First-principles data

r²SCAN predicts that MnAmOTe2 [C2/m] has an americium site moment of 5.71 μB and an oxygen site moment of -0.07 μB.